DFT results

## CaZn2Al2 intermetallic (space group I4/mmm, #139)
MS-PBEl results
remark: doubtful: it includes the strain energy of another functional's geometry
formation energy: -0.3 eV per atom

## Cs2Li4Br3Cl3 (space group I222, #23)
hybrid DFT (HSE06) results
density: 3.161 g/cm³
mean distance to the nearest neighbour: 2.646 Å
lattice constant a: 5.864 Å
lattice constant b: 5.908 Å
lattice constant c: 19.40 Å
mean distance from Br to its 2 nearest neighbours: 2.588 Å

## indium vanadium oxide (InVO4) (space group Cmcm, #63), ε_biax = +1.5% in the (100) plane, all other strains zero
DD-r2SCANH results
calculated band gap: 5.9 eV

## HfPtAuCu intermetallic (space group I-4m2, #119)
DFT (PBEsol) results
density: 16.74 g/cm³
mean distance to the nearest neighbour: 2.811 Å
lattice constant a: 3.978 Å
lattice constant c: 7.947 Å
mean distance from the Au site to its 12 nearest neighbours: 2.812 Å

## MgZrAuAg intermetallic (space group F-43m, #216)
EAM (force field) results
lowest optical phonon at the zone centre (negative if imaginary): 100.9 cm⁻¹

## CdZnO2 (space group I-42d)
PET-OMat-S (machine-learned potential) results
mean lattice thermal conductivity at 300 K: 12.58 W/(m K)
lattice thermal conductivity across the c axis at 300 K: 12.85 W/(m K)
lattice thermal conductivity along the c axis at 300 K: 12.03 W/(m K)
mean lattice thermal conductivity at 300 K with a single isotope of each element: 13.11 W/(m K)

## rock-salt MgSe (space group Fm-3m), -2.25% uniaxial strain along [111]
DFT (r2SCAN) results
volume: 20 Å³ per atom

## KAuBr2 (space group P63/mmc)
rSCAN results
remark: doubtful: it includes the strain energy of another functional's geometry
formation energy: -1.1 eV per atom